Computed values

r2SCAN+rVV10 predicts that AuSnBi2 [P4/nmm] has a number of electrons in occupied 5d states per Au atom of 9.6, a mean energy of the filled gold 5d states measured from the Fermi level of -5.09 eV, a number of electrons in occupied 5s states per Sn atom of 1.7, a mean energy of the filled tin 5s states measured from the Fermi level of -6.94 eV, a number of electrons in occupied 5p states per Sn atom of 2.5 and a mean energy of the filled tin 5p states measured from the Fermi level of -3.33 eV.

DFT (r2SCAN) predicts that Fe6BC [Pmc21, orthorhombic] has a number of electrons in occupied 3d states per Fe atom of 6.7, a mean energy of the filled iron 3d states measured from the Fermi level of -2.85 eV, a number of electrons in occupied 2p states per B atom of 2.9, a mean energy of the filled boron 2p states measured from the Fermi level of -4.58 eV, a number of electrons in occupied 2p states per C atom of 3.6 and a mean energy of the filled carbon 2p states measured from the Fermi level of -5.66 eV.

r2SCAN+rVV10 gives C9H8BrNO2 [P-1] a number of electrons in occupied 2p states per N atom of 1.9, an occupied N 2p band centre relative to the VBM of -7.84 eV, a number of electrons in occupied 4p states per Br atom of 5.0 and an occupied Br 4p band centre relative to the VBM of -2.22 eV.

DFT (r2SCAN) gives La2MoTe3O12 [Pnma, orthorhombic] a number of electrons in occupied 5d states per La atom of 1.1, an occupied La 5d band centre relative to the VBM of -2.81 eV, a number of electrons in occupied 4f states per La atom of 0.2, an occupied La 4f band centre relative to the VBM of -1.86 eV, a number of electrons in occupied 4d states per Mo atom of 3.4 and an occupied Mo 4d band centre relative to the VBM of -3.86 eV.

DFT (r2SCAN) predicts that ScV2Ru3 [P4/mmm, tetragonal] has a number of electrons in occupied 3d states per Sc atom of 1.9, a mean energy of the filled scandium 3d states measured from the Fermi level of -2.61 eV, a number of electrons in occupied 3d states per V atom of 3.7, a mean energy of the filled vanadium 3d states measured from the Fermi level of -2.89 eV, a number of electrons in occupied 4d states per Ru atom of 7.4 and a mean energy of the filled ruthenium 4d states measured from the Fermi level of -3.25 eV.

DFT (r2SCAN) predicts that ordered SrAg2Ga1.5Al0.5 [P-4m2, tetragonal] has a number of electrons in occupied 3p states per Al atom of 2.4 and a mean energy of the filled aluminum 3p states measured from the Fermi level of -2.56 eV.

r2SCAN+U predicts that Cu2NiSiO5 [C2/m, monoclinic] has a number of electrons in occupied 3d states per Cu atom of 9.2, an occupied Cu 3d band centre relative to the VBM of -2.38 eV, a number of electrons in occupied 3d states per Ni atom of 8.2, an occupied Ni 3d band centre relative to the VBM of -3.54 eV, a number of electrons in occupied 3p states per Si atom of 0.9 and an occupied Si 3p band centre relative to the VBM of -5.73 eV.

r2SCAN+U gives K3CuCd2F9 [C2/m, monoclinic] a number of electrons in occupied 3p states per K atom of 6.0, an occupied K 3p band centre relative to the VBM of -11.55 eV, a number of electrons in occupied 3d states per Cu atom of 9.1, an occupied Cu 3d band centre relative to the VBM of -3.13 eV, a number of electrons in occupied 4d states per Cd atom of 9.9 and an occupied Cd 4d band centre relative to the VBM of -5.99 eV.

DFT (r2SCAN) predicts that Ti3Rh2IrGa3 [P-62m, hexagonal] has a number of electrons in occupied 4s states per Ga atom of 1.1, a mean energy of the filled gallium 4s states measured from the Fermi level of -7.51 eV, a number of electrons in occupied 4p states per Ga atom of 2.4 and a mean energy of the filled gallium 4p states measured from the Fermi level of -3.60 eV.

DFT (r2SCAN) predicts that ZrZnGa [P63/mmc] has a number of electrons in occupied 4p states per Ga atom of 2.9 and a mean energy of the filled gallium 4p states measured from the Fermi level of -2.90 eV.

DFT (r2SCAN) gives UFeAs [C2/m, monoclinic] a number of electrons in occupied 6d states per U atom of 2.8, a number of electrons in occupied 5f states per U atom of 3.0, a mean energy of the filled uranium 5f states measured from the Fermi level of -1.39 eV, a number of electrons in occupied 3d states per Fe atom of 6.9, a mean energy of the filled iron 3d states measured from the Fermi level of -2.30 eV and a number of electrons in occupied 4s states per As atom of 1.4.

r2SCAN+U gives SrLaMnNbO6 [Pc, monoclinic] a number of electrons in occupied 4d states per Nb atom of 2.5, an occupied Nb 4d band centre relative to the VBM of -4.86 eV, a number of electrons in occupied 2p states per O atom of 5.0 and an occupied O 2p band centre relative to the VBM of -3.38 eV.